Simulation summary

CdSe (R-3m) was studied in LDA (remark: without LO-TO splitting), where its highest Γ-point phonon frequency equals 203 cm⁻¹.
Within PBEsol, Ti2SiGe (Cmmm) (remark: without LO-TO splitting) is found to have a highest Γ-point phonon frequency of 363 cm⁻¹.
HfZrGe2As2 (P4mm) was studied in MACE-MPA-0 (machine-learned potential) (remark: without LO-TO splitting), where its highest Γ-point phonon frequency equals 212 cm⁻¹.
Al3W2Mo (P2/m) was studied in r2SCAN (remark: without LO-TO splitting), where its highest Γ-point phonon frequency equals 373 cm⁻¹.